{"compound": "Hg1 K1 P1", "space_group": "P6₃/mmc", "method": "r²SCAN+rVV10", "atomic volume [Å³/atom]": 27}
{"compound": "Ba3 F4 Na2 Te2", "space_group": "I4/mmm", "method": "HSE06", "calculated E_g (direct) [eV]": 3.60}
{"compound": "Au1 Bi1 Pb1", "space_group": "I4mm", "method": "r²SCAN", "heat of formation [eV/atom]": 0.0}
{"compound": "Br1 Cl1", "space_group": "P3₁21", "method": "HSE06", "calculated E_g (direct) [eV]": 2.56}